DFT results

reaction SiCl* + H* → HCl* + Si* on Si-terminated hexagonal MoSi2(10-11) by harmonic transition-state theory on rev-vdW-DF2 (remark: this method missed its lab check on barriers) => log10 of the forward rate constant in s⁻¹ (200 °C, per site at unit coverages) -5.2, log10 of the forward rate constant in s⁻¹ (300 °C, per site at unit coverages) -2.0, log10 of the forward rate constant in s⁻¹ (400 °C, per site at unit coverages) 0.3, log10 of the backward rate constant in s⁻¹ (300 °C, per site at unit coverages) 8.1
GaN [P63mc], inversion domain boundary of the type IDB* on (10-10), under 3% tensile strain along the plane's normal, counting the work against that constant stress, repeated every 32 Å by HSE06 on r²SCAN geometries (remark: not checked against measurements) => computed band gap without the fault 2.940 eV